Simulation summary

crystal  system  method  remark  result
aqueous cleavage of the Ge-Ge bond of Ge(OGeH3)3-GeH3 (a cluster model of germanium under its native oxide) by F⁻  3 extra explicit H2O, [etchant] = 1 M, associative pathway  PBE0-D3(BJ)/SMD//B3LYP-D4  this method missed its lab check  Gibbs energy of the reactant complex relative to the separated reactants (25 °C) 33.0 kJ/mol; Gibbs energy of the first transition state relative to the separated reactants (Ge-F forms, 25 °C) 50.0 kJ/mol; Gibbs energy of the first intermediate relative to the separated reactants (adduct, 25 °C) 43.6 kJ/mol; Gibbs energy of the second intermediate relative to the separated reactants (with the bond broken and a new group on the center, 25 °C) 131.1 kJ/mol; Gibbs energy of the third intermediate relative to the separated reactants (with the bond broken and a new group on the center, 25 °C) 121.1 kJ/mol; Gibbs energy of the fourth transition state relative to the separated reactants (H transfer, 25 °C) 125.6 kJ/mol
breaking of the silicon-silicon bond in Si(SiH₃)(OH)₂-SiH₃ (a molecular model of silicon) by the OH⁻ ion in water  2 extra explicit H2O, [etchant] = 1 M, associative pathway  ωB97M-V/SMD//B3LYP-D4  this method missed its lab check  Gibbs energy of the reactant complex relative to the separated reactants (25 °C) -24.0 kJ/mol; Gibbs energy of the first transition state relative to the separated reactants (Si-O forms, 25 °C) 20.1 kJ/mol; Gibbs energy of the first intermediate relative to the separated reactants (adduct, 25 °C) -0.9 kJ/mol; Gibbs energy of the second transition state relative to the separated reactants (Si-Si breaks, 25 °C) 1.7 kJ/mol; Gibbs energy of the second intermediate relative to the separated reactants (with the bond broken and a new group on the center, 25 °C) -32.1 kJ/mol; Gibbs energy of the third transition state relative to the separated reactants (H transfer, 25 °C) -29.2 kJ/mol
aqueous oxidation of the Si-P bond of SiH2(OH)-PH2 (a cluster model of phosphorus-doped silicon) by H2O2 with F⁻  extra explicit H2O: 3, etchant: 1 M and preassociated, oxidation: multistep  ωB97M-V/C-PCM//B3LYP-D4  this method missed its lab check  Gibbs energy of the reactant complex relative to the separated reactants (25 °C) 13.6 kJ/mol; Gibbs energy of the first transition state relative to the separated reactants (Si-O forms and H transfer, 25 °C) 48.0 kJ/mol; Gibbs energy of the intermediate relative to the separated reactants (adduct, 25 °C) 43.8 kJ/mol; Gibbs energy of the second transition state relative to the separated reactants (P-O forms, Si-P breaks, O-O breaks and 2 H transfers, 25 °C) 75.3 kJ/mol; Gibbs energy of the product complex relative to the separated reactants (25 °C) -402.1 kJ/mol
water-induced Si–Ge bond scission in aqueous Si(OH)₂F-GeH₃ (a molecular model of SiGe)  3 additional explicit water molecules, pure water, associative mechanism  LC-ωPBE-D3(BJ)/SMD//B3LYP-D4  this method missed its lab check  Gibbs energy of the reactant complex relative to the separated reactants (25 °C) 9.5 kJ/mol; Gibbs energy of the first transition state relative to the separated reactants (Si-O forms and 2 H transfers, 25 °C) 60.1 kJ/mol; Gibbs energy of the first intermediate relative to the separated reactants (adduct, 25 °C) 51.3 kJ/mol; Gibbs energy of the second transition state relative to the separated reactants (Si-Ge breaks, 25 °C) 86.5 kJ/mol; Gibbs energy of the second intermediate relative to the separated reactants (with the bond broken and a new group on the center, 25 °C) 59.9 kJ/mol; Gibbs energy of the third transition state relative to the separated reactants (H transfer, 25 °C) 63.4 kJ/mol
the aqueous cleavage of the Si-N bond of SiF3-N(CH3)2 (a cluster model of SiCN) by HF2⁻  3 further explicit waters, etchant at 1 mol/L, associative path  ωB97M-V/SMD//B3LYP-D4  this method missed its lab check  Gibbs energy of the reactant complex relative to the separated reactants (25 °C) 33.1 kJ/mol; Gibbs energy of the first transition state relative to the separated reactants (Si-F forms and H transfer, 25 °C) 33.4 kJ/mol; Gibbs energy of the first intermediate relative to the separated reactants (adduct, 25 °C) -8.4 kJ/mol; Gibbs energy of the second transition state relative to the separated reactants (2 H transfers, 25 °C) 1.8 kJ/mol; Gibbs energy of the second intermediate relative to the separated reactants (adduct, 25 °C) -61.3 kJ/mol; Gibbs energy of the third transition state relative to the separated reactants (Si-F forms, 25 °C) -46.9 kJ/mol
aqueous Si-O scission with OH⁻ as the etching species (SiF₃-OSiH₃ cluster for SiO₂)  etchant at 1 mol/L, no additional explicit waters, associative path  r²SCAN-D4/SMD//B3LYP-D4  this method missed its lab check; with so few waters the separated reactants lie too high, so the etchant seems too reactive  Gibbs energy of the reactant complex relative to the separated reactants (25 °C) 13.2 kJ/mol; Gibbs energy of the intermediate relative to the separated reactants (adduct, 25 °C) -137.9 kJ/mol; Gibbs energy of the second transition state relative to the separated reactants (Si-O breaks and H transfer, 25 °C) -52.9 kJ/mol; Gibbs energy of the product complex relative to the separated reactants (25 °C) -99.0 kJ/mol
breaking of the silicon-silicon bond in Si(SiH₃)F₂-SiH₃ (a molecular model of silicon) by the OH⁻ ion in water  etchant at 1 mol/L, no additional explicit waters, associative path  LC-ωPBE-D3(BJ)/SMD//B3LYP-D4  this method missed its lab check; with so few waters the separated reactants lie too high, so the etchant seems too reactive  Gibbs energy of the reactant complex relative to the separated reactants (25 °C) 19.7 kJ/mol; Gibbs energy of the first intermediate relative to the separated reactants (adduct, 25 °C) -108.2 kJ/mol; Gibbs energy of the second transition state relative to the separated reactants (Si-Si breaks, 25 °C) -57.6 kJ/mol; Gibbs energy of the second intermediate relative to the separated reactants (with the bond broken and a new group on the center, 25 °C) -71.9 kJ/mol; Gibbs energy of the product complex relative to the separated reactants (25 °C) -173.8 kJ/mol
Si–N bond cleavage in Si(CH₂SiH₃)(OH)₂-NHSiH₃ (SiCN cluster model) by HF with HCl in aqueous solution  3 more waters included explicitly, 1 mol dm⁻³ etchant with its components already associated, proceeds associatively  ωB97M-V/SMD//B3LYP-D4  this method missed its lab check  Gibbs energy of the reactant complex relative to the separated reactants (25 °C) -0.6 kJ/mol; Gibbs energy of the first transition state relative to the separated reactants (Si-F forms, 25 °C) 22.0 kJ/mol; Gibbs energy of the intermediate relative to the separated reactants (adduct, 25 °C) -14.5 kJ/mol; Gibbs energy of the second transition state relative to the separated reactants (Si-N breaks, 25 °C) -12.3 kJ/mol; Gibbs energy of the product complex relative to the separated reactants (25 °C) -78.2 kJ/mol
water-induced Si–O bond scission in aqueous Si(OH)₂F-OSiH₃ (a molecular model of SiO₂)  etchant at 1 mol/L, no additional explicit waters, associative path  PBE0-D3(BJ)/SMD//B3LYP-D4  this method missed its lab check  Gibbs energy of the reactant complex relative to the separated reactants (25 °C) 1.7 kJ/mol; Gibbs energy of the first transition state relative to the separated reactants (Si-O forms, 25 °C) 43.3 kJ/mol; Gibbs energy of the intermediate relative to the separated reactants (adduct, 25 °C) 41.6 kJ/mol; Gibbs energy of the second transition state relative to the separated reactants (Si-O breaks and H transfer, 25 °C) 121.8 kJ/mol; Gibbs energy of the product complex relative to the separated reactants (25 °C) 23.4 kJ/mol
Si–Si bond cleavage by water in the Si cluster model SiH₂(SiH₃)-SiH₃ in the aqueous phase  +6 explicit H2O, pure H2O, direct, no adduct  ωB97M-V/SMD//B3LYP-D4  this method missed its lab check  Gibbs energy of the reactant complex relative to the separated reactants (25 °C) 22.5 kJ/mol; Gibbs energy of the first transition state relative to the separated reactants (Si-O forms, Si-Si breaks and 2 H transfers, 25 °C) 119.4 kJ/mol; Gibbs energy of the intermediate relative to the separated reactants (with the bond broken and a new group on the center, 25 °C) 115.0 kJ/mol; Gibbs energy of the product complex relative to the separated reactants (25 °C) -40.6 kJ/mol
H₃PO₄-mediated Si–O bond hydrolysis in Si(OH)₂F–OSiH₃ (SiO₂ cluster model) in water  3 extra explicit H2O, [etchant] = 1 M, associative pathway  DLPNO-CCSD(T)/CBS//B3LYP-D4 plus ωB97M-V/SMD solvation  this method missed its lab check  Gibbs energy of the reactant complex relative to the separated reactants (25 °C) 22.9 kJ/mol
the aqueous cleavage of the Zn-Te bond of Zn(OH)(H2O)2-TeH (a cluster model of ZnTe) by HBr  3 further explicit waters, etchant at 1 mol/L, its parts already together, a path on which the metal first binds the new group  LC-ωPBE-D3(BJ)/SMD//B3LYP-D4  this method missed its lab check; includes the metal's uptake of water; the metal may hold too few waters  Gibbs energy of the reactant complex relative to the separated reactants (25 °C) -55.2 kJ/mol; Gibbs energy of the first transition state relative to the separated reactants (Zn-Br forms, 25 °C) -41.8 kJ/mol; Gibbs energy of the intermediate relative to the separated reactants (with the bond whole and a new group other than water on the metal, 25 °C) -73.8 kJ/mol; Gibbs energy of the second transition state relative to the separated reactants (Zn-Te breaks, 25 °C) -23.4 kJ/mol; Gibbs energy of the product complex relative to the separated reactants (25 °C) -31.5 kJ/mol
the aqueous oxidation of the Si-Si bond of SiH2-Si on an edge of a ten-atom cage cut from silicon and capped with H, as on a (100) face (a cluster model of silicon) by H2O2 with NH3  3 further explicit waters, etchant at 1 mol/L, its parts already together, multistep oxidation  r²SCAN-D4/SMD//B3LYP-D4  this method missed its lab check  Gibbs energy of the reactant complex relative to the separated reactants (25 °C) 26.8 kJ/mol; Gibbs energy of the first transition state relative to the separated reactants (Si-O forms, 25 °C) 53.9 kJ/mol; Gibbs energy of the intermediate relative to the separated reactants (adduct, 25 °C) 41.4 kJ/mol; Gibbs energy of the second transition state relative to the separated reactants (Si-O forms, Si-Si breaks, O-O breaks and H transfer, 25 °C) 44.5 kJ/mol; Gibbs energy of the product complex relative to the separated reactants (25 °C) -431.1 kJ/mol
aqueous cleavage of the Si-O bond of Si(OH)-O at a corner of the cube Si8O12, whose other corners bear H (a cluster model of SiO2) by water (helped by H3PO4)  3 extra explicit H2O, [etchant] = 1 M, associative pathway  PBE0-D3(BJ)/SMD//B3LYP-D4  this method missed its lab check  Gibbs energy of the reactant complex relative to the separated reactants (25 °C) 7.0 kJ/mol; Gibbs energy of the intermediate relative to the separated reactants (adduct, 25 °C) 86.5 kJ/mol; Gibbs energy of the second transition state relative to the separated reactants (Si-O breaks and H transfer, 25 °C) 92.1 kJ/mol; Gibbs energy of the product complex relative to the separated reactants (25 °C) 18.6 kJ/mol
aqueous-phase scission of the silicon–oxygen bond in SiF₃-OSiH₃ (a molecular model for SiO₂) by HF  etchant 1 mol dm⁻³, 1 additional explicit solvent water, associative mechanism  ωB97M-V/SMD//B3LYP-D4  this method missed its lab check  Gibbs energy of the reactant complex relative to the separated reactants (25 °C) 19.9 kJ/mol; Gibbs energy of the first transition state relative to the separated reactants (Si-F forms and H transfer, 25 °C) 32.1 kJ/mol; Gibbs energy of the first intermediate relative to the separated reactants (adduct, 25 °C) 28.2 kJ/mol; Gibbs energy of the second transition state relative to the separated reactants (H transfer, 25 °C) 58.4 kJ/mol; Gibbs energy of the product complex relative to the separated reactants (25 °C) 20.6 kJ/mol
the aqueous cleavage of the Zr-O bond of ZrF3-OSi(OH)3 (a cluster model of a silicate of Zr) by H3PO4  3 further explicit waters, etchant at 1 mol/L, a path on which the metal first binds the new group  r²SCAN-D4/SMD//B3LYP-D4  this method missed its lab check; includes the metal's uptake of water; the metal may hold too few waters; forms with a further bridge, which can be much lower, were left out  Gibbs energy of the reactant complex relative to the separated reactants (25 °C) -68.6 kJ/mol; Gibbs energy of the first transition state relative to the separated reactants (Zr-O forms, 25 °C) -43.5 kJ/mol; Gibbs energy of the first intermediate relative to the separated reactants (with the bond whole and a new group other than water on the metal, 25 °C) -91.0 kJ/mol; Gibbs energy of the second transition state relative to the separated reactants (H transfer, 25 °C) -83.8 kJ/mol; Gibbs energy of the second intermediate relative to the separated reactants (with the bond whole and a new group other than water on the metal, 25 °C) -77.9 kJ/mol; Gibbs energy of the third transition state relative to the separated reactants (Zr-O breaks, 25 °C) -60.1 kJ/mol
aqueous cleavage of the Si-Si bond of SiH(OSiH3)2-SiH3 (a cluster model of silicon's native oxide) by acid hydrolysis with H3O⁺  with 3 extra water molecules treated explicitly, 1 mol L⁻¹ etchant, direct pathway involving no adduct  ωB97M-V/C-PCM//B3LYP-D4  this method missed its lab check; probably too high, as the hydronium must stay beside the bond  Gibbs energy of the reactant complex relative to the separated reactants (25 °C) 49.6 kJ/mol; Gibbs energy of the transition state relative to the separated reactants (Si-O forms, Si-Si breaks and 2 H transfers, 25 °C) 168.2 kJ/mol; Gibbs energy of the product complex relative to the separated reactants (25 °C) -66.8 kJ/mol
the aqueous cleavage of the Si-N bond of Si(NH2)3-NH2 (a cluster model of silicon nitride) by HF  1 further explicit water, etchant at 1 mol/L, associative path  r²SCAN-D4/SMD//B3LYP-D4  this method missed its lab check  Gibbs energy of the reactant complex relative to the separated reactants (25 °C) -7.9 kJ/mol; Gibbs energy of the first transition state relative to the separated reactants (Si-F forms, 25 °C) 9.8 kJ/mol; Gibbs energy of the first intermediate relative to the separated reactants (adduct, 25 °C) -55.9 kJ/mol; Gibbs energy of the second intermediate relative to the separated reactants (adduct, 25 °C) -55.8 kJ/mol; Gibbs energy of the second transition state relative to the separated reactants (Si-N breaks, 25 °C) -37.6 kJ/mol; Gibbs energy of the product complex relative to the separated reactants (25 °C) -101.7 kJ/mol
reaction of Ti(OH)₂F–OTi(OH)₃ (model compound for TiO₂) with HF and the H₃O⁺ ion that cleaves the Ti–O linkage in water  3 more waters included explicitly, 1 mol dm⁻³ etchant with its components already associated, metal first takes up the new ligand  ωB97M-V/C-PCM//B3LYP-D4  this method missed its lab check; includes the metal's uptake of water; the metal may hold too few waters; forms with a further bridge, which can be much lower, were left out  Gibbs energy of the reactant complex relative to the separated reactants (25 °C) -63.6 kJ/mol; Gibbs energy of the first transition state relative to the separated reactants (Ti-F forms and H transfer, 25 °C) -45.4 kJ/mol; Gibbs energy of the intermediate relative to the separated reactants (with the bond whole and a new group other than water on the metal, 25 °C) -116.2 kJ/mol; Gibbs energy of the second transition state relative to the separated reactants (Ti-O breaks, 25 °C) -41.3 kJ/mol; Gibbs energy of the product complex relative to the separated reactants (25 °C) -73.0 kJ/mol
combined HF and H₃O⁺ cleavage of the Si-O bond of SiH(CH₃)₂-OSiH₃, a cluster model of a silylated oxide or low-k film, in water  direct mechanism with no adduct intermediate, 3 additional explicit waters, preformed etchant complex at 1 mol/L  PBE0-D3(BJ)/SMD//B3LYP-D4  this method missed its lab check  Gibbs energy of the reactant complex relative to the separated reactants (25 °C) 27.1 kJ/mol; Gibbs energy of the transition state relative to the separated reactants (Si-F forms, Si-O breaks and 2 H transfers, 25 °C) 74.5 kJ/mol; Gibbs energy of the product complex relative to the separated reactants (25 °C) 16.0 kJ/mol
the aqueous cleavage of the Si-O bond of Si(OH)2F-OSi(OH)3 (a cluster model of SiO2) by H3PO4  1 further explicit water, etchant at 1 mol/L, associative path  PBE0-D3(BJ)/SMD//B3LYP-D4  this method missed its lab check  Gibbs energy of the reactant complex relative to the separated reactants (25 °C) -6.3 kJ/mol; Gibbs energy of the first intermediate relative to the separated reactants (adduct, 25 °C) 17.5 kJ/mol; Gibbs energy of the second transition state relative to the separated reactants (H transfer, 25 °C) 46.6 kJ/mol; Gibbs energy of the second intermediate relative to the separated reactants (adduct, 25 °C) 48.3 kJ/mol; Gibbs energy of the third transition state relative to the separated reactants (Si-O breaks, 25 °C) 52.2 kJ/mol; Gibbs energy of the product complex relative to the separated reactants (25 °C) 13.7 kJ/mol
aqueous Si-Ge oxidation by CH3CO3H (SiGe cluster model: Si(OH)₂F-GeH₃)  reactants plus 3 explicit H2O, etchant conc. 1 M, multistep oxidative route  ωB97M-V/C-PCM//B3LYP-D4  this method missed its lab check  Gibbs energy of the reactant complex relative to the separated reactants (25 °C) 14.6 kJ/mol; Gibbs energy of the first transition state relative to the separated reactants (Si-O forms and H transfer, 25 °C) 56.6 kJ/mol; Gibbs energy of the intermediate relative to the separated reactants (adduct, 25 °C) 56.3 kJ/mol; Gibbs energy of the second transition state relative to the separated reactants (Ge-O forms, Si-Ge breaks, O-O breaks and H transfer, 25 °C) 71.7 kJ/mol; Gibbs energy of the product complex relative to the separated reactants (25 °C) -455.8 kJ/mol
aqueous H₂O₂ oxidizing the Si-Si bond of the silicon model cluster SiH₃-SiH₃  reactants plus 2 explicit H2O, etchant conc. 1 M, multistep oxidative route  ωB97M-V/SMD//B3LYP-D4  this method missed its lab check  Gibbs energy of the reactant complex relative to the separated reactants (25 °C) 28.8 kJ/mol; Gibbs energy of the first transition state relative to the separated reactants (Si-O forms, 25 °C) 118.0 kJ/mol; Gibbs energy of the intermediate relative to the separated reactants (with the bond whole, 25 °C) 112.6 kJ/mol; Gibbs energy of the second transition state relative to the separated reactants (Si-O forms, Si-Si breaks and O-O breaks, 25 °C) 117.5 kJ/mol; Gibbs energy of the product complex relative to the separated reactants (25 °C) -478.6 kJ/mol
the aqueous cleavage of the Ge-Ge bond of Ge(GeH3)(OH)2-GeH3 (a cluster model of germanium) by F⁻  1 further explicit water, etchant at 1 mol/L, associative path  ωB97M-V/SMD//B3LYP-D4  this method missed its lab check; with so few waters the separated reactants lie too high, so the etchant seems too reactive  Gibbs energy of the reactant complex relative to the separated reactants (25 °C) -1.3 kJ/mol; Gibbs energy of the first transition state relative to the separated reactants (Ge-F forms, 25 °C) 18.6 kJ/mol; Gibbs energy of the first intermediate relative to the separated reactants (adduct, 25 °C) 8.6 kJ/mol; Gibbs energy of the second transition state relative to the separated reactants (Ge-Ge breaks, 25 °C) 61.3 kJ/mol; Gibbs energy of the second intermediate relative to the separated reactants (with the bond broken and a new group on the center, 25 °C) 55.7 kJ/mol; Gibbs energy of the third transition state relative to the separated reactants (H transfer, 25 °C) 79.9 kJ/mol
wet chemical oxidation of the Si-Si bond of Si(SiH₃)(OH)₂-SiH₃ (Si cluster model) with aqueous Cl₂  3 additional explicit water molecules, 1 M etchant, single-step oxidation  DLPNO-CCSD(T)/CBS//B3LYP-D4 plus ωB97M-V/SMD solvation  this method missed its lab check  Gibbs energy of the reactant complex relative to the separated reactants (25 °C) 14.7 kJ/mol; Gibbs energy of the transition state relative to the separated reactants (2 Si-Cl bonds form, Si-Si breaks and Cl-Cl breaks, 25 °C) 70.3 kJ/mol; Gibbs energy of the product complex relative to the separated reactants (25 °C) -401.7 kJ/mol
silicon-germanium bond oxidation by an aqueous etchant of H₂O₂ plus HCl in the SiH(OH)₂-GeH₃ cluster used to model SiGe  extra explicit H2O: 3, etchant: 1 M and preassociated, oxidation: multistep  ωB97M-V/C-PCM//B3LYP-D4  this method missed its lab check  Gibbs energy of the reactant complex relative to the separated reactants (25 °C) 17.4 kJ/mol; Gibbs energy of the first transition state relative to the separated reactants (Si-O forms and H transfer, 25 °C) 45.9 kJ/mol; Gibbs energy of the first intermediate relative to the separated reactants (adduct, 25 °C) 46.2 kJ/mol; Gibbs energy of the second transition state relative to the separated reactants (H transfer, 25 °C) 50.5 kJ/mol; Gibbs energy of the second intermediate relative to the separated reactants (adduct, 25 °C) 47.2 kJ/mol; Gibbs energy of the third transition state relative to the separated reactants (Ge-O forms, Si-Ge breaks, O-O breaks and H transfer, 25 °C) 77.7 kJ/mol
the aqueous oxidation of the Ge-Ge bond of GeH(OH)2-GeH3 (a cluster model of germanium) by H2O2 with HF  3 further explicit waters, etchant at 1 mol/L, its parts already together, multistep oxidation  ωB97M-V/C-PCM//B3LYP-D4  this method missed its lab check  Gibbs energy of the reactant complex relative to the separated reactants (25 °C) 18.8 kJ/mol; Gibbs energy of the first transition state relative to the separated reactants (Ge-O forms and H transfer, 25 °C) 116.2 kJ/mol; Gibbs energy of the first intermediate relative to the separated reactants (adduct, 25 °C) 49.1 kJ/mol; Gibbs energy of the second transition state relative to the separated reactants (Ge-F forms, 25 °C) 80.0 kJ/mol; Gibbs energy of the second intermediate relative to the separated reactants (adduct, 25 °C) 62.3 kJ/mol; Gibbs energy of the third transition state relative to the separated reactants (Ge-O forms, Ge-Ge breaks, O-O breaks and 2 H transfers, 25 °C) 101.1 kJ/mol
the aqueous cleavage of the In-P bond of In(OH)2(H2O)-PH2 (a cluster model of InP) by OH⁻  2 further explicit waters, etchant at 1 mol/L, hydrolysis  r²SCAN-D4/SMD//B3LYP-D4  this method missed its lab check; includes the metal's uptake of water; the metal may hold too few waters  Gibbs energy of the reactant complex relative to the separated reactants (25 °C) -48.8 kJ/mol; Gibbs energy of the first transition state relative to the separated reactants (In-P breaks, 25 °C) 51.7 kJ/mol; Gibbs energy of the intermediate relative to the separated reactants (with the bond broken and no new group other than water on the metal, 25 °C) 40.8 kJ/mol; Gibbs energy of the second transition state relative to the separated reactants (H transfer, 25 °C) 39.2 kJ/mol; Gibbs energy of the product complex relative to the separated reactants (25 °C) -7.8 kJ/mol
aqueous Sc-N scission with OH⁻ as the etching species (Sc(OH)F(H₂O)-NHSc(OH)₂(H₂O) cluster for ScN)  hydrolysis reaction, 3 additional explicit waters, etchant concentration 1 mol/L  ωB97M-V/C-PCM//B3LYP-D4  this method missed its lab check; includes the metal's uptake of water; the metal may hold too few waters; forms with a further bridge, which can be much lower, were left out  Gibbs energy of the reactant complex relative to the separated reactants (25 °C) -125.9 kJ/mol; Gibbs energy of the transition state relative to the separated reactants (Sc-N breaks and H transfer, 25 °C) -80.4 kJ/mol; Gibbs energy of the product complex relative to the separated reactants (25 °C) -181.7 kJ/mol
water-induced Si–N bond scission in aqueous SiF₃-N(CH₃)₂ (a molecular model of SiCN)  3 additional explicit water molecules, pure water, associative mechanism  LC-ωPBE-D3(BJ)/SMD//B3LYP-D4  this method missed its lab check  Gibbs energy of the reactant complex relative to the separated reactants (25 °C) 23.0 kJ/mol; Gibbs energy of the first transition state relative to the separated reactants (Si-O forms, 25 °C) 44.8 kJ/mol; Gibbs energy of the first intermediate relative to the separated reactants (adduct, 25 °C) 22.5 kJ/mol; Gibbs energy of the second intermediate relative to the separated reactants (adduct, 25 °C) 28.6 kJ/mol; Gibbs energy of the third intermediate relative to the separated reactants (adduct, 25 °C) -57.9 kJ/mol; Gibbs energy of the fourth transition state relative to the separated reactants (Si-N breaks and 2 H transfers, 25 °C) -9.0 kJ/mol
Si-O bond-breaking step in wet etching of low-k SiCOH (modeled by the Si(CH₃)(OH)₂-OSiH₃ cluster) by aqueous OH⁻  etchant at 1 mol/L, no additional explicit waters, associative path  PBE0-D3(BJ)/SMD//B3LYP-D4  this method missed its lab check; with so few waters the separated reactants lie too high, so the etchant seems too reactive  Gibbs energy of the reactant complex relative to the separated reactants (25 °C) -50.6 kJ/mol; Gibbs energy of the first transition state relative to the separated reactants (Si-O forms, 25 °C) 11.7 kJ/mol; Gibbs energy of the intermediate relative to the separated reactants (adduct, 25 °C) -16.6 kJ/mol; Gibbs energy of the second transition state relative to the separated reactants (Si-O breaks, 25 °C) -8.7 kJ/mol; Gibbs energy of the product complex relative to the separated reactants (25 °C) -51.1 kJ/mol
aqueous Si-N bond cleavage of SiF₂-NH in the SiF₂NH(SiH₂NH) ring (silicon nitride cluster model) by HF with H₃O⁺  3 more waters included explicitly, 1 mol dm⁻³ etchant with its components already associated, proceeds associatively  DLPNO-CCSD(T)/CBS//B3LYP-D4 plus ωB97M-V/SMD solvation  this method missed its lab check  Gibbs energy of the reactant complex relative to the separated reactants (25 °C) 25.6 kJ/mol; Gibbs energy of the first intermediate relative to the separated reactants (adduct, 25 °C) -85.5 kJ/mol; Gibbs energy of the second intermediate relative to the separated reactants (adduct, 25 °C) -83.5 kJ/mol; Gibbs energy of the product complex relative to the separated reactants (25 °C) -143.4 kJ/mol